Calculated properties

| crystal | system | functional | remark | quadrupole coupling C_Q of ¹⁷O [MHz] | field-gradient asymmetry η |
|---|---|---|---|---|---|
| InGaZnO₄ in the amorphous phase | O atom (bonded to 1 In, 1 Ga and 1 Zn at 1.85 to 2.07 Å), defect-free, quenched sample 4 | r2SCAN | such values missed their lab check; a learned potential made the glass | -3.99 | 0.88 |